First-principles data

crystal & space group & system & measured & method & remark & electron band mass [mₑ] \\
\hline
CuInTe2 & Pm & - & CuInTe2 (I-42d): electron mass = 0.155 m_e (density-of-states, donor degeneracy factor 1/2 assumed, carrier concentration vs temperature) & r²SCAN+D3(BJ) & doubtful & 0.24 \\
SrCaFeN2 & C2/m & uniaxial strain ∥ [100]: -1.5% & - & r²SCAN & - & 1.10 \\
CaSnTeO6 & P312 & - & - & SG4 & - & 0.42 \\
Al2Se5 & C2/m & at 1.5 GPa & - & r²SCAN+rVV10 & - & 0.27 \\
Ag3SO4F & P-43m & ε_biax = -1.2% in the (001) plane & - & GGA-PBEsol & - & 0.41 \\
double perovskite Ba2ZnWO6 & - & - & - & r²SCAN+rVV10 & - & 1.48 \\
Ca2CdPSb & Cmc21 & - & - & r²SCAN & doubtful & 0.31 \\
FePSe & P21/c & +1.5% uniaxial strain along [001] & - & r²SCAN & doubtful: the gap is so narrow that the bands may be inverted & 1.82 \\
CsScTe2 & P6_3/mmc & using the RbScTe2 cell parameters & - & HSE & - & 0.49 \\
ordered K0.5Rb2.5AgBr2 & C2/m & uniaxial strain ∥ [100]: -2.25% & - & HSE & - & 0.62 \\
C2H7N3O2 & P-1 & ε_biax = +1.2% in the (010) plane & - & r²SCAN+D3(BJ) & - & 3.24 \\
SrPb5Te6 & C2/m & +3% biaxial strain in the (001) plane, other dimensions held & - & r²SCAN & - & 0.21 \\
Pb2AlNbO6 & Fm-3m & uniaxial strain ∥ [110]: -1.2% & - & r²SCAN & doubtful & 0.65 \\
Mg2TaN3 & C2/c & uniaxial strain ∥ [010]: +0.75% & - & GGA-PBEsol & - & 0.57 \\
C12H16CdN2O8 & C2/m & - & - & rVV10 & - & 2.08 \\
chalcopyrite ZnSiAs2 & - & [001] axis strained by +3.6%, remaining dimensions unchanged & - & GGA-PBEsol & - & 0.06 \\
CaMgSn2O6 & Pmn2_1 & - & - & r²SCAN & - & 0.34 \\
zinc blende BeS & F-43m & - & - & WC & - & 0.36 \\
LuInCr2O8 & P-3m1 & - & - & MS-PBEl & doubtful & 1.57 \\
cubic SrSnO3 & Pm-3m & ε_biax = +1.5% in the (111) plane & - & HSE & - & 0.22 \\
C4H16B5NO11 & P1 & - & - & HSE06+D3 & - & 0.72 \\
C3H5N9 & P-1 & (001) biaxial strain, ε_∥ = +3%, ε_⊥ = 0 & - & rVV10 & - & 2.74 \\
Mg3Ga2P4 & C2/c & at 6 GPa & - & vdW-DF3-opt1 & - & 0.32 \\
C4H12Cl2CoN20 & P4nc & at 16 GPa & - & HSE & - & 2.36 \\